Calculations on CO2 adsorbed on Al-terminated D023-ZrAl3(110) with detailed balance with unit sticking on optB88-vdW//rev-vdW-DF2 (remark: the same calculation in rev-vdW-DF2 missed its lab check on binding energies) yield a log10 of the desorption rate constant in s⁻¹ (200 °C) of 5.1, a log10 of the desorption rate constant in s⁻¹ (300 °C) of 7.0 and a log10 of the desorption rate constant in s⁻¹ (400 °C) of 8.4.
Calculations on HN(CH3)2 on Pt(111) with detailed balance with unit sticking on r²SCAN+rVV10//rev-vdW-DF2 (remark: the same calculation in rev-vdW-DF2 missed its lab check on binding energies) yield a log10 of the desorption rate constant in s⁻¹ (200 °C) of -0.5, a log10 of the desorption rate constant in s⁻¹ (300 °C) of 2.5 and a log10 of the desorption rate constant in s⁻¹ (400 °C) of 4.6.
Calculations on RuCp2 adsorbed on Al/Ru-terminated RuAl(110) with detailed balance with unit sticking on optB88-vdW//rev-vdW-DF2 (remark: the same calculation in rev-vdW-DF2 missed its lab check on binding energies) yield a log10 of the desorption rate constant in s⁻¹ (200 °C) of 7.4, a log10 of the desorption rate constant in s⁻¹ (300 °C) of 8.9 and a log10 of the desorption rate constant in s⁻¹ (400 °C) of 10.0.
With detailed balance with unit sticking on optB88-vdW//rev-vdW-DF2, we obtain for Al(C2H5)2(acac) adsorbed on Al/Cu-terminated η2-CuAl(001) (axes b < c < a) (acac: acetylacetonate) (remark: the same calculation in rev-vdW-DF2 missed its lab check on binding energies) a log10 of the desorption rate constant in s⁻¹ (200 °C) of -5.8, a log10 of the desorption rate constant in s⁻¹ (300 °C) of -1.2 and a log10 of the desorption rate constant in s⁻¹ (400 °C) of 2.0.
Calculations on Al(Me-amd)Cl2 adsorbed on Al-terminated θ-CuAl2(001) (Me-amd: N,N'-dimethylacetamidinate) with detailed balance with unit sticking on rev-vdW-DF2 (remark: this method missed its lab check on binding energies) yield a log10 of the desorption rate constant in s⁻¹ (200 °C) of 1.5.
With detailed balance with unit sticking on optB88-vdW//rev-vdW-DF2, we obtain for Al(CH3CH(CH2)CH3)F2 adsorbed on Al-terminated Ni2Al3(10-11) (remark: the same calculation in rev-vdW-DF2 missed its lab check on binding energies) a log10 of the desorption rate constant in s⁻¹ (200 °C) of -8.7, a log10 of the desorption rate constant in s⁻¹ (300 °C) of -4.0 and a log10 of the desorption rate constant in s⁻¹ (400 °C) of -0.8.
Calculations on SiHF3 on Rh(100) with detailed balance with unit sticking on optB88-vdW//rev-vdW-DF2 (remark: the same calculation in rev-vdW-DF2 missed its lab check on binding energies; some starts fell apart, so it may be short-lived) yield a log10 of the desorption rate constant in s⁻¹ (200 °C) of 12.4, a log10 of the desorption rate constant in s⁻¹ (300 °C) of 12.8 and a log10 of the desorption rate constant in s⁻¹ (400 °C) of 13.0.
With detailed balance with unit sticking on rev-vdW-DF2, we obtain for Al(N(CH3)2)2(EtCp) adsorbed on Al-terminated NiAl(100) (remark: this method missed its lab check on binding energies; an adsorbate's ring lies on the surface, and has nearly left its metal; some starts fell apart, so it may be short-lived) a log10 of the desorption rate constant in s⁻¹ (200 °C) of -22.4, a log10 of the desorption rate constant in s⁻¹ (300 °C) of -14.5 and a log10 of the desorption rate constant in s⁻¹ (400 °C) of -8.9.